Computed values

Compound	Symmetry	System	Method	Remark	Result
wurtzite AlSb	P63mc	-	Meep, on r2SCAN with the gap of HSE06	-	extinction ratio of the wire grid at 365 nm 32.0 dB; optical transmission through the wire-grid polarizer (WGP) at 365 nm 44 %
NaLi3Ag2Sb2	P-4m2	-	Meep, on r2SCAN with the gap of HSE06	-	extinction ratio of the wire grid at 365 nm 51.7 dB; optical transmission through the wire-grid polarizer (WGP) at 365 nm 58 %
cubic Pd<sub>3</sub>Ba<sub>3</sub>NaSi<sub>20</sub>	Pm-3n	-	Meep, on r2SCAN	-	extinction ratio of the wire grid at 365 nm 36.2 dB; optical transmission through the wire-grid polarizer (WGP) at 365 nm 64 %
Bi2O2Te	I4/mmm	gap: own, wavelength: 365, period: 100, width: 30, height: 150	Meep, on r2SCAN	-	extinction ratio of the wire grid at 365 nm 41.3 dB; optical transmission through the wire-grid polarizer (WGP) at 365 nm 62 %
hexagonal Nb<sub>3</sub>ZrO<sub>6</sub>	P6<sub>3</sub>22	-	Meep, on r2SCAN	-	extinction ratio of the wire grid at 365 nm 29.1 dB; optical transmission through the wire-grid polarizer (WGP) at 365 nm 65 %
orthorhombic GaPtCa	Pnma	-	Meep, on r2SCAN	-	extinction ratio of the wire grid at 365 nm 23.1 dB; optical transmission through the wire-grid polarizer (WGP) at 365 nm 65 %
HfTiNi2Ge2	P-4m2	-	Meep, on r2SCAN with the gap of HSE06	-	extinction ratio of the wire grid at 365 nm 46.7 dB; optical transmission through the wire-grid polarizer (WGP) at 365 nm 61 %
tetragonal RuSc<sub>2</sub>NiTe<sub>2</sub>	I-42d	-	Meep, on r2SCAN with the gap of HSE06	-	extinction ratio of the wire grid at 365 nm 42.8 dB; optical transmission through the wire-grid polarizer (WGP) at 365 nm 61 %
orthorhombic Ca<sub>5</sub>YPbCBiO	Pmmm	gap: HSE06, wavelength: 365, period: 100, width: 30, height: 150	Meep, on r2SCAN	-	extinction ratio of the wire grid at 365 nm 26.1 dB; optical transmission through the wire-grid polarizer (WGP) at 365 nm 66 %
hexagonal Hf<sub>5</sub>Ge<sub>3</sub>C	P6<sub>3</sub>/mcm	gap: HSE06, wavelength: 365, period: 100, width: 30, height: 150	an index that was given by hand	with an index that was given by hand	extinction ratio of the wire grid at 365 nm 38.4 dB; optical transmission through the wire-grid polarizer (WGP) at 365 nm 63 %; Re(ñ) of the film at 365 nm 3.27; film extinction coefficient at 365 nm 2.51
monoclinic Al<sub>3</sub>MgCa<sub>2</sub>Si<sub>3</sub>P	Pm	-	Meep, on r2SCAN	-	extinction ratio of the wire grid at 365 nm 47.5 dB; optical transmission through the wire-grid polarizer (WGP) at 365 nm 60 %
orthorhombic CdHgAs<sub>2</sub>P<sub>2</sub>	C222<sub>1</sub>	-	Meep, on r2SCAN+rVV10 with the gap of HSE06	-	extinction ratio of the wire grid at 365 nm 48.1 dB; optical transmission through the wire-grid polarizer (WGP) at 365 nm 60 %
tetragonal Al<sub>5</sub>Mn<sub>3</sub>ReSi<sub>3</sub>	P4mm	gap: HSE06, wavelength: 365, period: 100, width: 30, height: 150	Meep, on r2SCAN	-	extinction ratio of the wire grid at 365 nm 47.2 dB; optical transmission through the wire-grid polarizer (WGP) at 365 nm 54 %
AgSn2P3	Cmc21	-	Meep, on r2SCAN with the gap of HSE06	-	extinction ratio of the wire grid at 365 nm 32.8 dB; optical transmission through the wire-grid polarizer (WGP) at 365 nm 64 %
trigonal Sn<sub>2</sub>Sc<sub>6</sub>O	P-3m1	-	Meep, on r2SCAN	-	extinction ratio of the wire grid at 365 nm 23.9 dB; optical transmission through the wire-grid polarizer (WGP) at 365 nm 66 %
Tl2Sc2Te3Se	R-3m	-	Meep, on r2SCAN with the gap of HSE06	-	extinction ratio of the wire grid at 365 nm 33.7 dB; optical transmission through the wire-grid polarizer (WGP) at 365 nm 61 %